Computed values

cesium actinium oxide (Cs₄AcO₄) (C2/m) / r2SCAN+rVV10 / energy of formation: -1.85 eV per atom
rubidium thallium plutonium fluoride (RbTlPuF₆) (P3̄1c) / r2SCAN+U / energy of formation: -3.23 eV per atom
KCu(HSeO₃)₂Br (P2/c) / r²SCAN / energy of formation: -1.04 eV per atom
cadmium tetraiodomercurate (P4̄m2) / r2SCAN+rVV10 / energy of formation: -0.50 eV per atom
TlInSn2Br6 (R3) / r2SCAN+rVV10 / energy of formation: -0.81 eV per atom
copper zinc silicide (Cu₈Zn₃Si) (P1) / r²SCAN / energy of formation: -0.07 eV per atom
vanadium(V) oxide (C2/m) / r2SCAN+rVV10 / energy of formation: -2.49 eV per atom [experiment: V2O5 (Pmmn): formation enthalpy = -373 kcal/mol, or -2.311 eV/atom (298 K)]
AsHSe₂ (P1̄) / r2SCAN+rVV10 / energy of formation: -0.05 eV per atom
hafnium aluminum carbide (Hf₄AlC₃) (P6₃/mmc) / r²SCAN / energy of formation: -0.95 eV per atom
niobium vanadium boride (Nb₃V₃B₄) (Amm2) / r²SCAN / energy of formation: -0.75 eV per atom
sodium scandium ruthenium oxide (Na₂Sc₂RuO₆) (C2/m) / r²SCAN / energy of formation: -2.54 eV per atom
Y3NiGa10 (Pmmm) / r²SCAN / energy of formation: -0.59 eV per atom